- diamond cubic Si (space group Fd-3m), Zn on Si's site next to interstitial F, charge +1, spin 1, about Cs symmetry, nucleus: Si with 3 Si at 2.32 to 2.34 Å and 1 Zn at 2.42 Å, 4.2 Å from the atom with the most spin, mean of 2 alike: PBEsol on HSE06 geometries (remark: the ground state is unsure; not fully relaxed; sensitive to the k-mesh; the isotropic part lacks core polarization) Si-29 contact hyperfine constant -13.4 MHz, A_dip(²⁹Si) (A∥ = A_iso + 2A_dip) -9.20 MHz
- alpha-quartz SiO2 (space group P3221), Sn on Si's site next to interstitial O, charge +1, spin 1/2, about C1 symmetry, nucleus: Si with 4 O at 1.61 to 1.62 Å, 3.67 Å from the atom with the most spin: r²SCAN on HSE06 geometries (remark: the isotropic part lacks core polarization) Si-29 contact hyperfine constant 0.47 MHz, A_dip(²⁹Si) (A∥ = A_iso + 2A_dip) -0.26 MHz
- β-Si3N4 (space group P63/m), P on Si's site next to interstitial H, charge -1, spin 1/2, about C1 symmetry, nucleus: Si with 4 N at 1.74 to 1.75 Å, 3.0 Å from the atom with the most spin: DD-PBE0 on HSE06 geometries (remark: this charge is never the stable one; the isotropic part lacks core polarization) Si-29 contact hyperfine constant -33.2 MHz, A_dip(²⁹Si) (A∥ = A_iso + 2A_dip) -1.69 MHz
- 4H-silicon carbide, substitutional O on the C site adjacent to substitutional P on the Si site (O_C–P_Si), 4H polytype, charge +2, spin 1/2, on the hexagonal site of C and the quasi-cubic site of Si, about Cs symmetry, nucleus: Si with 4 C at 1.87 to 1.91 Å, 2.91 Å from the atom with the most spin: r²SCAN on HSE06 geometries (remark: the isotropic part lacks core polarization) Si-29 contact hyperfine constant -35.3 MHz, A_dip(²⁹Si) (A∥ = A_iso + 2A_dip) -4.05 MHz